We ran r²SCAN ΔSCF on r²SCAN+rVV10 geometries on a surface Co atom (bonded to 6 Si, and to Cl and Ta of the adsorbate; 0.5 Å below the adsorbate-free surface's top heavy atom) beside reacted TaCl5 (split into Cl3Ta (on Co and Si), Cl (on Si) and Cl (on Co and Si)) on bare CoSi2(111), ending in a Si-Co-Si trilayer (coverage 0.91 per nm²) (remark: its lab check passed, but had no case like this; other products may be lower) and found that its Co 2p3/2 BE shift from the substrate signal is -0.27 eV, its Co 2p3/2 BE shift from the substrate line (initial-state part only) is -0.05 eV and its screening component of the substrate-referenced cobalt 2p3/2 binding-energy shift is -0.22 eV.